ωB97X-V predicts that the pre-reactive complex for the oxidative addition reaction Ni(CO)3 + PH3 → NiH(PH2)(CO)3 in the gas phase (singlet) has a distance between the P and H atoms whose bond is broken in the reaction of 1.41 Å, a MBO of the P–H bond that breaks in the reaction of 0.95, a Ni–P separation for the bond created by the reaction of 2.21 Å, a Ni-P Mayer bond order (bond formed by the reaction) of 0.70, a Ni–H separation for the bond created by the reaction of 3.17 Å and a Ni-H Mayer bond order (bond formed by the reaction) of 0.00.